crystal  space group  system  theory  remark  smallest-magnitude ¹¹B A-tensor principal component [MHz]  ¹¹B principal hyperfine component A2 (intermediate in magnitude) [MHz]  boron-11 HFC principal value (largest in magnitude) [MHz]  core polarisation term of the ¹¹B isotropic HFCC [MHz]
h-boron nitride  P6₃/mmc  substitutional carbon on the nitrogen site next to the boron vacancy (C_N–V_B), at the measured lattice, charge -1, spin 1/2, about C1 symmetry, nucleus: B with 3 N at 1.46 to 1.59 Å, 3.06 Å from the atom with the most spin  HSE06  a lower, rearranged state exists; in a test radical the isotropic part was over 25% off the all-electron value  0.16  -1.51  -3.24  -1.37